1. PbSi2CGe2 (space group P3m1, no. 156), +3% biaxial strain in the (11-20) plane, other dimensions held: PET-OMat-S (machine-learned potential) (remark: without LO-TO splitting) ω_max(Γ) 657 cm-1
2. CaLu2Ru (space group P4/mmm, no. 123): GGA-PBEsol (remark: without LO-TO splitting) ω_max(Γ) 165 cm-1